DFT results

r²SCAN+rVV10 gives the etch step (*Si)(*SiH)2Si(OH) + HF(g) → (*Si)(*SiH)SiF(OH) + *SiH2 (HF breaking the Si-Si chain bond) on H-terminated Si(110) (one H per surface Si atom) (lateral cell size: 1.25 nm²) (remark: not checked against measurements) an E_ads = E(surface + reactant) − E(surface) − E(reactant) of -0.45 eV and a product energy minus the sum of the isolated reactant energies of -0.27 eV. rev-vdW-DF2//r²SCAN+rVV10 gives the reaction O-WF5* + GeH4 → O-WHF4* + GeH3F (ligand swap with a co-reactant; following O-H* + WF6 → O-WF5* + HF; the grafted W is bonded to one O of the surface) on α-cristobalite SiO2(101) with 4.9 single silanols per nm² (1.63 nm² cell) (remark: not checked against measurements) an adsorption energy before reaction, E(adsorbed) − E(separated) of -0.23 eV, an energy of reaction between isolated reactants and isolated products of 1.26 eV, a reaction energy from separated reactants to separated products, best site found of 1.23 eV, an E(adsorbed products) − E(separated reactants), before desorption of 0.66 eV and a desorption energy E_des (gaseous product) of 0.60 eV.